DFT (r2SCAN) predicts that gallium antimonide (F-43m) (under [110] uniaxial tensile stress) has a minimum eigenvalue of the acoustic tensor at 17.5% tensile strain of 5.2 GPa.

ωB97M-V/SMD//B3LYP-D4 gives the intermediate in the aqueous cleavage of the Ge-O bond of Ge(OH)3-OSiH3 (a cluster model of SiGe's oxide) by HF2⁻ (4 further explicit waters, etchant at 1 mol/L, associative path; at this point: adduct) a Wiberg bond order between the central Ge and the leaving O of 0.55, an IAO charge on the central Ge atom of 1.75 e, an IAO charge on the leaving O of -1.00 e and a Wiberg bond index of the newly formed Ge–F bond of 0.44.

LAK on r²SCAN geometries predicts that an O atom (bonded to 1 Ga and 2 Zn; to 1 In, 1 Ga and 2 Zn without the defect; 2.88 Å from the defect) at an O vacancy with one H 4.3 Å away (charge -1; as H on metal; the missing O was bonded to 2 In and 2 Zn; the metals nearest to the vacant site are In at 1.7 Å, Zn at 1.9 Å, Zn at 2.0 Å, Zn at 2.6 Å and Zn at 3.3 Å) in a-InGaZnO (In:Ga:Zn = 1:1:2) (remark: such values missed their lab check; a learned potential made the glass; it may ionize in a larger cell; metals trap two of the electrons, and in HSE06 such forms are almost never as stable as charge +1; includes a lasting rearrangement of the glass) has a ¹⁷O QCC (C_Q) of -3.67 MHz.

DFT (r2SCAN) gives an ordered alloy with Bi on 1 of 8 P sites in InP (F-43m) (neutral In8P7Bi cell of symmetry F-43m, in shear on (111) along [11-2], other stresses relaxed) a shear stress based on instantaneous area at a shear strain γ of 35% of 3.34 GPa, a shear stress based on instantaneous area at a shear strain γ of 38.5% of 3.39 GPa and a shear stress based on instantaneous area at a shear strain γ of 42% of 3.50 GPa.

DD-r²SCAN predicts that a sodium–titanium defect pair (Na$_{\mathrm{Mg}}$–Ti$_{\mathrm{Mg}}$) in magnesia (Fm-3m) (minimum-energy configuration at every charge state) (remark: the supercell may bias an open shell's anisotropy; not checked against measurements) has a lower bound over defect orientations of the formation energy change per unit tensile biaxial strain in the (001) plane, charge -1, Fermi level at VBM of -159 meV/%, a max. slope of formation energy vs. (001) biaxial tensile strain across orientational variants of the defect, q = -1, E$_{F}$ = VBM of -120 meV/%, a strain sensitivity of the defect formation energy under [110] uniaxial tensile stress, signed minimum over orientations (q = -1, Fermi level at VBM) of -74 meV/% and a formation energy change per unit tensile strain under [110] uniaxial stress, highest value over orientations, q = -1, E$_{F}$ at the valence band maximum of -53 meV/%.

r²SCAN with semicore states gives a Zn atom (bonded to 4 O at 1.97 to 2.10 Å) in non-crystalline Ga-Zn oxide of metal composition Ga:Zn = 1:2 (quenched structure 7, no defects) (remark: such values missed their lab check; a learned potential made the glass) a nuclear quadrupole coupling constant C_Q of ⁶⁷Zn of 46.6 MHz.

transition-state theory with Eckart tunneling on PW6B95-D3(BJ)//ωB97X-D3(BJ) gives the gas-phase abstraction Rh(Me-amd)(CO)2 + CH3 → Rh(CH3NC(CH2)NCH3)(CO)2 + CH4 (Me-amd: N,N'-dimethylacetamidinate) (remark: not checked against measurements) a log10 of the high-pressure-limit rate constant (cm³ molecule⁻¹ s⁻¹) at 100 °C of -17.5, a log10 of the high-pressure-limit rate constant (cm³ molecule⁻¹ s⁻¹) at 200 °C of -16.8, a log10 of the high-pressure-limit rate constant (cm³ molecule⁻¹ s⁻¹) at 300 °C of -16.3 and a log10 of the high-pressure-limit rate constant (cm³ molecule⁻¹ s⁻¹) at 400 °C of -15.9.

r²SCAN+rVV10 gives the band of the wag of CH2 bonded to C and S (mixed with the rock of CH3 bonded to C; one mode per cell) at the reacting site after the step EtSH → SEt* + H* (EtSH dissociates at a bond to H) on bare (110)-oriented W (cell area 1.1 nm²) (remark: the product may have lower forms) a portion of the band attributable to the stated motion of 74 %.